Simulation summary

crystal & symmetry & system & theory & electronic density of states near the Fermi level (within about 0.4 eV) [states/eV per atom] \\
\hline
Y$_8$CSe$_3$S$_4$ & R-3m & neutral C on the S site (site 2 of 2), 32 atoms per supercell & DFT (LDA) & 0.324 \\
Ta$_3$W$_5$C$_3$N$_5$ & Pm & neutral N vacancy (site 2 of 5), 32 atoms per supercell & hybrid DFT (HSE06) & 0.310 \\
TaTiMo$_2$Al$_{12}$ & Fmmm & substitutional Ge on the Al site (next to 8 Al and 4 Mo), 1 out of 24 & DFT (r2SCAN) & 0.342 \\
Y$_2$Cr$_2$C$_3$ & C2/m & - & AM05 & 0.626 \\